When ScSe2S [Cmcm] is calculated with r2SCAN+rVV10, the shear modulus of elasticity is 32 GPa and the Young's modulus is 81 GPa.

We ran r2SCAN on As1 Ir1 Zn1 [C2/m, no. 12] and found that its shear modulus of elasticity is 47 GPa and its Young's modulus is 127 GPa.

We ran r2SCAN on Cs2 Cu5 Li1 Se6 [P-4m2, no. 115] and found that its shear modulus of elasticity is 9 GPa and its Young's modulus is 23 GPa.

When Ga3 Li1 Mg6 [P6$_{3}$mc, no. 186] is calculated with PBEsol, the shear modulus of elasticity is 19 GPa and the Young's modulus is 49 GPa.

When NaBaCu2Sb2 [P-3m1] is calculated with r2SCAN+rVV10, the shear modulus of elasticity is 24 GPa and the Young's modulus is 59 GPa.

When ScSe [P63/mmc] is calculated with r2SCAN, the shear modulus of elasticity is 53 GPa and the Young's modulus is 131 GPa.

When Al2 Ga1 Ni1 [Pnma, no. 62] is calculated with r2SCAN, the shear modulus of elasticity is 71 GPa and the Young's modulus is 177 GPa.

When B1 N1 V3 [Pnma, no. 62] is calculated with r2SCAN, the shear modulus of elasticity is 176 GPa and the Young's modulus is 437 GPa.

When Ba1 Hf2 K3 O12 W2 [P-4m2, no. 115] is calculated with r2SCAN+rVV10, the shear modulus of elasticity is 119 GPa and the Young's modulus is 297 GPa.

When Ge3 S1 Se2 [Pnma, no. 62] is calculated with r2SCAN+rVV10, the shear modulus of elasticity is 21 GPa and the Young's modulus is 50 GPa.

We ran r2SCAN+U on Fe23 O25 [P-1, no. 2] and found that its shear modulus of elasticity is 68 GPa and its Young's modulus is 179 GPa. When Fe0.92O (alloy, rock salt, Fm-3m) is measured, the shear modulus is 46.1 GPa (298 K, Hill average of single-crystal constants, resonance).

When B4 Mn3 Ti1 [Pm, no. 6] is calculated with r2SCAN, the shear modulus of elasticity is 174 GPa and the Young's modulus is 391 GPa.

When rhodium ditelluride [Pnma, no. 62] is calculated with r2SCAN, the shear modulus of elasticity is 36 GPa and the Young's modulus is 92 GPa.

We ran r2SCAN+rVV10 on Ag1 S2 Sc1 [R3m, no. 160] and found that its shear modulus of elasticity is 19 GPa and its Young's modulus is 53 GPa.

When chalcopyrite lithium aluminum telluride is calculated with r2SCAN, the shear modulus of elasticity is 15 GPa and the Young's modulus is 38 GPa.

We ran r2SCAN+rVV10 on As1 Ir1 Mg1 [C2/m, no. 12] and found that its shear modulus of elasticity is 32 GPa and its Young's modulus is 87 GPa.

When lithium metatitanate [Imm2, no. 44] is calculated with r2SCAN+U, the shear modulus of elasticity is 87 GPa and the Young's modulus is 210 GPa.

When Zn2AsN3 [Cmc21] is calculated with r2SCAN+rVV10, the shear modulus of elasticity is 88 GPa and the Young's modulus is 226 GPa.

When Nb1 Ru3 Ta2 [Pmma, no. 51] is calculated with r2SCAN, the shear modulus of elasticity is 80 GPa and the Young's modulus is 217 GPa.

We ran r2SCAN on Be4 Cu3 Pd1 [I4/mmm, no. 139] and found that its shear modulus of elasticity is 72 GPa and its Young's modulus is 189 GPa.

When PbBi3 [R-3m] is calculated with r2SCAN+rVV10, the shear modulus of elasticity is 16 GPa and the Young's modulus is 44 GPa.

We ran r2SCAN on Au11 Ba1 Sn1 [C2/m, no. 12] and found that its shear modulus of elasticity is 17 GPa and its Young's modulus is 49 GPa.

When Li6TaTe3SeI3 [R3] is calculated with r2SCAN, the shear modulus of elasticity is 7 GPa and the Young's modulus is 18 GPa.

We ran r2SCAN+rVV10 on MgBeTe2 [I-42d] and found that its shear modulus of elasticity is 23 GPa and its Young's modulus is 59 GPa.

When Ag1 Pt2 Sn3 Th2 Tm1 [Imm2, no. 44] is calculated with r2SCAN+rVV10, the shear modulus of elasticity is 46 GPa and the Young's modulus is 120 GPa.

When AgAlGe2As4 [I-4] is calculated with r2SCAN, the shear modulus of elasticity is 36 GPa and the Young's modulus is 91 GPa.

We ran r2SCAN+rVV10 on In2 Pd1 Rh1 [Fm-3m, no. 225] and found that its shear modulus of elasticity is 35 GPa and its Young's modulus is 97 GPa.

We ran r2SCAN on La4 Pt3 [R-3c, no. 167] and found that its shear modulus of elasticity is 16 GPa and its Young's modulus is 44 GPa.

We ran r2SCAN+rVV10 on indium monosulfide [P-3m1, no. 164] and found that its shear modulus of elasticity is 17 GPa and its Young's modulus is 43 GPa.

We ran r2SCAN on Mo6 S8 Yb1 [R-3, no. 148] and found that its shear modulus of elasticity is 32 GPa and its Young's modulus is 84 GPa.

When Mg2NiGa [F-43m] is calculated with r2SCAN, the shear modulus of elasticity is 20 GPa and the Young's modulus is 55 GPa.

We ran r2SCAN+U on Cu2 In2 O5 [Pna2$_{1}$, no. 33] and found that its shear modulus of elasticity is 59 GPa and its Young's modulus is 157 GPa.